Compound  Symmetry  Functional  Lowest optical phonon at the zone centre (negative if imaginary) [cm⁻¹]
hexagonal KSnBi intermetallic  P6_3mc  DFT (LDA)  29.41